An O atom (bonded to 2 In and 2 Ga; 3.47 Å from the defect) at an O vacancy with one H 3.9 Å away (charge -1; as H on metal; the missing O was bonded to 1 In, 2 Ga and 1 Zn; the metals nearest to the vacant site are Ga at 1.8 Å, In at 2.0 Å, In at 2.2 Å, Zn at 2.5 Å and In at 3.2 Å) in amorphous In-Ga-Zn oxide (In:Ga:Zn = 1:2:1) was studied in DFT (r2SCAN) (remark: such values missed their lab check; a learned potential made the glass; the structure isn't a minimum in HSE06; metals trap two of the electrons, and in HSE06 such forms are almost never as stable as charge +1; the sign means little, as η is near 1), where its ¹⁷O quadrupole coupling constant (C_Q) equals 2.82 MHz and its η (EFG) equals 0.92. Solute Cr atoms in ScAl [Pm$\bar{3}$m, #221] (element-rich limits at μ$_i$ = μ$_i$(pure element) or where a vacancy formation energy reaches zero, other compounds neglected) was studied in optB86b-vdW on r2SCAN geometries (remark: the same calculation in r2SCAN missed its lab check; this route is in doubt), where its activation energy for Sc-vacancy-mediated diffusion at equilibrium under Sc-rich conditions, referenced to the most stable site equals 3.90 eV, its equilibrium activation energy Q for diffusion via Al vacancies in the Sc-rich limit, measured from its lowest-energy site equals 3.13 eV, its equilibrium activation energy Q for diffusion via Sc vacancies in the Al-rich limit, measured from its lowest-energy site equals 1.64 eV and its activation energy for Al-vacancy-mediated diffusion at equilibrium under Al-rich conditions, referenced to the most stable site equals 4.67 eV. Within DFT (r2SCAN), P_Al at the IrAl(110)/α-quartz SiO$_2$(0001) coincidence interface with O-terminated SiO$_2$ (solute on an Al site, 0.5 Å from the interface, 1.27 nm²/solute, 10:6 matched surface cells, rotated 0°, SiO$_2$ strained by 1.4%/-0.6%) (remark: not checked against measurements; an idealized interface, with no sites tried inside the SiO2; the partner has distorted; the host has moments that may be an artifact; the solute relaxes over 1 Å off that site) is found to have a segregation energy relative to a substitutional site in bulk IrAl (negative = favorable segregation) of -2.59 eV. An ordered monolayer of the phosphonic acid C6H2F5O3P (R-PO(OH)2 → RPO3H* + H*, R = pentafluorophenyl, H* on a surface anion) on bare ZnO(10$\bar{1}$0) in the wurtzite structure (1-molecule cell, 2.98 molecules/nm²) was studied in optB88-vdW on rev-vdW-DF2 geometries (remark: not checked against measurements), where its average reaction energy per adsorbate (uncoated surface and gas as reference, negative = favourable) equals -3.86 eV. Within r2SCAN+rVV10, one H2O molecule in borosilicate glass (BSG) with 4 B atoms per 15 Si atoms (Si$_{30}$B$_8$O$_{72}$ cell) (at rest in the lowest-energy site of one cell, centered 2.08 Å from the nearest atom of the pristine glass, shortest contact O–B 1.71 Å) (remark: the glass is a bond-switching model) is found to have a molecular Bader charge of 0.03 e, a length of the molecule's longest bond of 0.980 Å, a displacement of the most displaced atom of the amorphous host of 0.33 Å and a strain energy E$_{strain}$ of the host glass of 0.93 eV. Within HSE06 on r2SCAN geometries, an O atom (bonded to 1 In and 2 Ga; 2.16 Å from the defect) at interstitial H (charge +1; as a hydroxyl; nearest metals Ga at 2.3 Å, In at 2.6 Å, Ga at 2.7 Å, In at 2.9 Å and In at 2.9 Å) in amorphous In-Ga-O with In:Ga = 1:5 (remark: such values missed their lab check; a learned potential made the glass) is found to have a ¹⁷O quadrupole coupling constant (C_Q) of 4.42 MHz. Within r2SCAN ΔSCF on r2SCAN+rVV10 geometries, a surface Rh atom (bonded to 9 Rh, and to Cl of the adsorbate; 0.1 Å above the adsorbate-free surface's top heavy atom; one of 2 alike) beside intact adsorbed SiMe2Cl2 on Rh(111) (clean surface) (coverage 1.01 × 10¹⁴ cm⁻²) (remark: its lab check passed, but had no case like this; at best metastable, as a reacted form is lower) is found to have a Rh 3d5/2 core-level binding energy (CLBE, Fermi-level reference, aligned to one measured peak) of 306.84 eV, a Rh 3d5/2 core-level shift with respect to the substrate line of -0.38 eV, an initial-state Rh 3d5/2 chemical shift referenced to the substrate signal of -0.43 eV and a final-state component of the Rh 3d5/2 CLS (referenced to the substrate line) of 0.05 eV. Within r2SCAN-D4//rev-vdW-DF2, solid Fe2(C2H4OSe2)(CO)6 (C2H4OSe2 has SMILES [Se-]COC[Se-]) (molecular crystal, space group P21, 2 formula units per primitive cell, an ordered model of a disordered crystal) (remark: the same calculation in rev-vdW-DF2 missed its lab check on differences between like compounds) is found to have a static sublimation energy without vibrational contributions of 104.3 kJ mol⁻¹, a subl. enthalpy (298 K) of 99.3 kJ mol⁻¹ and a DFT-D4 dispersion term in the electronic sublimation energy of 63.0 kJ mol⁻¹. Within DFT (r2SCAN), undissociated screw dislocation with interstitial V at its core, in Si [Fd$\bar{3}$m, #227] (Burgers vector 1/2⟨110⟩, line along ⟨110⟩, core structure: glide set, reconstructed with a double period, one defect per 15.4 Å of line) is found to have a nearest-neighbor distance of V at the dislocation core, charge state +1 of 2.60 Å, a Löwdin atomic charge of V at the dislocation core (defect charge state +1) of 0.70 e, a Hirshfeld magnetic moment of V at the dislocation core in charge state +1 of 2.76 μB, a lowest-energy site to core center distance (q = +1) of 1.4 Å and an excess Voronoi volume, in the undecorated dislocation core, of the lowest-energy site for defect charge +1 of 4.1 %. Within optB88-vdW//rev-vdW-DF2, CH$_3$CHCHC* → CH$_2$CHCHC* + H* on Ir(100) (remark: not checked against measurements) is found to have a reaction energy at infinite separation of the adsorbed species of -0.15 eV. An Al-on-Zn substitution complexed with the Te vacancy (Al$_\text{Zn}$–V$_\text{Te}$) in ZnTe (charge +1, Cs symmetry, local vibrational mode: the 4th highest of 4, mostly of atoms other than the defect's Al, in a phonon gap) was studied in DFT (r2SCAN) (remark: its lab check passed, but had no case like this; the structure may be metastable in r2SCAN), where its harmonic wavenumber equals 146 cm⁻¹. Within HSE06 (partly with r2SCAN force constants) + T-matrix and Boltzmann transport, substitutional Sr (Sr$_\text{C}$) in C [Fd$\bar{3}$m, #227] (defect charge +1, spin moment 3 μ$_B$, concentration 1·10²⁰ cm⁻³, neglecting scattering by free electrons and holes) (remark: the same calculation in r2SCAN missed its lab check on dopants that give free carriers; leaves out scattering by the defect's spin or reorientation; from a small supercell, whose images affect the defect strongly) is found to have a phonon thermal conductivity k$_{ph}$ at room temperature for a Casimir length of 20 nm of 60.7 W/mK, a phonon thermal conductivity k$_{ph}$ at room temperature for a Casimir length of 100 nm of 155 W/mK and a phonon thermal conductivity k$_{ph}$ at room temperature for a Casimir length of 1000 nm of 274 W/mK. A Ti-on-In substitution complexed with a Zn-on-In substitution (Ti$_\text{In}$–Zn$_\text{In}$) in bixbyite In$_2$O$_3$ (charge +1, spin 1/2, on the In site with 6 O at a mean 2.19 Å and the In site with 6 O at a mean 2.19 Å, about C1 symmetry, nucleus: In with 6 O at 2.12 to 2.26 Å, 2.26 Å from the atom with the most spin) was studied in DD-PBE0 on HSE06 geometries (remark: a lower, rearranged state exists; the isotropic part lacks core polarization), where its isotropic hyperfine coupling constant a$_{iso}$ for ¹¹⁵In equals -56.2 MHz and its axial hyperfine parameter b for indium-115 (with A∥ = a + 2b) equals -2.21 MHz. a w-AlN(0001) capacitor (Pt(111) electrodes, shorted, V = 0) (8 cation planes thick, fcc Pt strained to fit the film, abrupt single-domain model, with 1/3 H added for each outermost cation at its top interface, at the bottom electrode) was studied in PBEsol with a finer k-mesh on r2SCAN+rVV10 geometries (remark: the same calculation in r2SCAN+rVV10 missed its lab check; an electrode reconstructed; includes any change in the interface's bonding), where its n-type Schottky barrier for P away from the electrode relative to P toward it equals 0.00 eV. gaseous SiH2Et (name: ethyldihydridosilicon) was studied in binary-encounter-Bethe (BEB) theory on G0W0 levels//ωB97X-D3(BJ) (remark: not checked against measurements), where its Maxwellian EII rate coefficient at kT_e = 2 eV equals 4e-16 m³/s, its Maxwellian EII rate coefficient at kT_e = 3 eV equals 2.8e-15 m³/s, its Maxwellian EII rate coefficient at kT_e = 5 eV equals 1.6e-14 m³/s and its Maxwellian EII rate coefficient at kT_e = 10 eV equals 8e-14 m³/s. Within rev-vdW-DF2 with HSE06 band edges, a Fe-on-Ta substitution (Fe$_\text{Ta}$) in orthorhombic SrBi$_2$Ta$_2$O$_9$ [Cmc2$_1$, #36] (atoms exchanged with reservoirs of the pure elements) (remark: not checked against measurements) is found to have a formation energy with the Fermi level at midgap of 7.28 eV and a favoured charge state with the Fermi energy at the middle of the band gap of -1 e. A Ge-on-N substitution (Ge$_\text{N}$) in Nb$_2$N [P$\bar{3}$1m, #162] (most stable of the symmetry-inequivalent sites) was studied in RPBE on r2SCAN geometries (remark: not checked against measurements), where its defect formation energy of dissolved Ge, chemical potentials set by bulk Ge and N$_2$ equals 4.87 eV. A C atom (in C2H7O3Si; bonded to 3 H and Si; one of 2 alike) of the adsorbed product of the step O-SiHMe2* + O3 → O-SiMe2(OOOH)* (earlier: SiH2Me2 binds at O-H and loses H as H2) on OH-terminated α-cristobalite SiO$_2$(101) bearing 4.9 single Si–OH groups per square nanometer (coverage 0.61 × 10¹⁴ cm⁻²) was studied in r2SCAN on r2SCAN+rVV10 geometries (remark: the product may have lower forms), where its net Bader charge of the carbon atom in the ground state equals -0.74 e, its Bader charge on C in the core-hole state, including the charge of the hole equals -1.43 e and its ΔN$_{Bader}$ of the adsorbate (core-hole state minus ground state, overestimates charge transfer) equals 0.08. RuSi [Pm$\bar{3}$m, #221] (compressed along the [110] axis, cell otherwise free to relax) was studied in DFT (r2SCAN) (remark: run without spin, though a magnetic state lies lower at the highest stress), where its lowest normal-mode frequency of a small supercell at 8% compression strain (center-of-mass translations omitted, negative for an unstable mode) equals 0.92 THz. Within rev-vdW-DF2, Al(CH$_3$)$_2$Cl adsorbed on (110)-oriented, Al/Rh-terminated RhAl after predeposition of 15.8 Al atoms per nm² (slab area 1.01 × 10⁻¹⁴ cm² per cell) is found to have a net atoms-in-molecules (AIM) charge of the adsorbate of -0.37 e, a ΔWF on adsorption of 0.30 eV and an ω$_{max}$ of the adsorbate (harmonic) of 2998 cm⁻¹. Within DFT (r2SCAN), a Ga atom (bonded to 4 O at 1.81 to 1.87 Å) (the 3rd highest in coupling of 3 such) in amorphous Ga-Zn oxide (Ga:Zn = 2:1) (defect-free, quenched sample 5) (remark: such values missed their lab check; a learned potential made the glass) is found to have a ⁷¹Ga NMR quadrupolar coupling parameter C_Q of -13.6 MHz and a η (EFG) of 0.88. Within DFT (r2SCAN), an O atom (bonded to 3 Ga; 2.70 Å from the defect) at an O vacancy (charge 0; the missing O was bonded to 3 Ga; nearest metals Ga at 1.4 Å, Ga at 1.7 Å, Ga at 2.3 Å, Ga at 3.0 Å and Ga at 3.6 Å) in amorphous Ga2O3 (remark: such values missed their lab check; a learned potential made the glass) is found to have a ¹⁷O quadrupole coupling constant (C_Q) of 6.71 MHz and a η (EFG) of 0.27. Within DFT (r2SCAN), a Zn atom (bonded to 4 O; 3.88 Å from the defect) at interstitial H (charge -1; as a hydroxyl; nearest metals Zn at 2.4 Å, Zn at 2.4 Å, Zn at 2.5 Å, Ga at 2.6 Å and Zn at 2.8 Å) in amorphous Ga-Zn-O with Ga:Zn = 1:5 (remark: such values missed their lab check; a learned potential made the glass; metals trap two of the electrons, and in HSE06 such forms are almost never as stable as charge +1) is found to have a ⁶⁷Zn quadrupole coupling constant (C_Q) of 18.4 MHz and a η (EFG) of 0.74. AlN [F$\bar{4}$3m, #216] (fully relaxed (111)[11$\bar{2}$] shear deformation) was studied in DFT (r2SCAN) (remark: this method missed its lab check), where its theoretical strength in shear τ$_{th}$ (first local maximum of the Cauchy stress) equals 13.2 GPa and its ratio of ideal shear strength to shear modulus equals 0.141.